DFT results

| crystal | system | method | average Bader charge per Sn atom [e] | average Bader charge per Zr atom [e] | average Bader charge per O atom [e] |
|---|---|---|---|---|---|
| P21/c ZrO2 with 6.25% of the cations replaced by Sn | in-plane lattice fixed to the polar phase's (001) plane at 0% biaxial strain, most stable orientation of this phase, one Zr30Sn2O64 special quasirandom structure | r2SCAN+rVV10 | 2.60 | 2.68 | -1.34 |